DFT results

AlNb2C MAX phase in P6_3/mmc, #194 | GGA-PBEsol (remark: not checked against measurements) | ρλ along the a axis at constant λ 10.0 ×10⁻¹⁶ Ω m² | resistivity–mean free path product for transport along c, constant-λ approximation 36.9 ×10⁻¹⁶ Ω m² | ρλ averaged over directions at constant λ 13.2 ×10⁻¹⁶ Ω m²
gas-phase ion-pair formation e⁻ + TiCpMe2 → TiCpMe⁺ + CH3⁻ + e⁻ | ωB97M-V//ωB97X-D3(BJ) (remark: not checked against measurements) | thermodynamic energy threshold E_thr at 0 K 8.64 eV
Sn_4 cluster on the clean Ti-terminated TiN(111) surface, lowest-lying isomer found, unreacted with the support | RPBE (remark: the same calculation in r2SCAN+rVV10 missed its lab check; the program warned about an electronic state; the slab's magnetism may be an artefact) | energy per atom to break the cluster up completely into isolated adatoms on the surface 0.13 eV | adatom detachment energy (one atom, final state an isolated adatom) 0.20 eV
Mo(CH2CHCH2)(CO)* dissociation into Mo(CH2CHCH2)* and CO* on Mo(110) | optB88-vdW//rev-vdW-DF2 (remark: this method puts whole depositions too far uphill) | Δ_rE for separately adsorbed species 0.59 eV
ordered In0.125Al0.875N in Cm, #8, bromine-for-nitrogen substitution (Br_N), ordered alloy, Wyckoff position 2a, coordinated by 4 Al at an average distance of 1.94 Å | DD-RSH-CAM (remark: a lower state may be missing; a further charge may be stable) | most positive thermodynamically stable charge state 2 e | minimum stable charge q_min 0.00 e
amorphous In-Ga-Zn oxide (In:Ga:Zn = 1:4:1), O atom (bonded to 1 In, 1 Ga and 1 Zn at 1.87 to 2.21 Å), defect-free, quenched sample 1 | LAK on r2SCAN geometries (remark: such values missed their lab check; a learned potential made the glass) | C_Q (e²qQ/h) of ¹⁷O 4.40 MHz
CH3C(CH2)(CH3)NH2 adsorbed on the Rh(111) surface | r2SCAN+rVV10//rev-vdW-DF2 (remark: the same calculation in rev-vdW-DF2 missed its lab check; the slab's lower magnetic state isn't used) | ΔE_f (vs. CH4(g), NH3(g), H2(g)) 1.78 eV
scandium trialuminide in Pm-3m, #221, indium diffusing by the vacancy mechanism, substitutional on the Al site, paired with V_Al | r²SCAN | Bader charge on In at the saddle point -1.02 e | m_In at the TS 0.0 Bohr magnetons | relaxation volume at the saddle point 9.5 Å3 | d_min(In-Sc) at the TS 2.91 Å | d_min(In-Al) at the TS 2.91 Å
a-InGaZnO (In:Ga:Zn = 3:1:2), O atom (bonded to 1 In, 1 Ga and 2 Zn; 3.65 Å from the defect) at interstitial H (charge -1; as a hydroxyl; nearest metals Ga at 2.3 Å, In at 2.7 Å, In at 2.7 Å, Zn at 3.1 Å and In at 3.2 Å) | r²SCAN (remark: such values missed their lab check; a learned potential made the glass; metals trap two of the electrons, and in HSE06 such forms are almost never as stable as charge +1; includes a lasting rearrangement of the glass) | C_Q (e²qQ/h) of ¹⁷O 2.38 MHz | asymmetry parameter η of the electric field gradient tensor 0.72
an O vacancy with added 2 F near the interface of amorphous HfO2 on amorphous InGaZn4O7, 0.6 Å into the amorphous InGaZn4O7 from interface 1 | HSE (remark: one site in one model; not checked against measurements) | total binding energy with respect to 2 isolated F atoms (positive = stable), with the charge state held at 0 10.05 eV
gaseous MoClBr4, name: tetrabromochloromolybdenum | ωB97M-V//ωB97X-D3(BJ) (remark: not checked against measurements; unsure, as CCSD(T) disagrees; a ground state's spin is unsure) | adiabatic ionization potential 9.16 eV
substitutional nitrogen impurity (N_O) in an amorphous oxide of In and Ga in the atomic ratio 3:1, O site originally coordinated by Ga (1.97 Å) and three In (2.12, 2.19 and 2.32 Å) | DD-PBE0 (remark: a learned potential made the glass; not checked against measurements, and a related check on crystals missed; one site in one model) | transition level ε(+/-) measured down from the CBM 0.64 eV | transition level ε(+/-) measured from the VBM 2.46 eV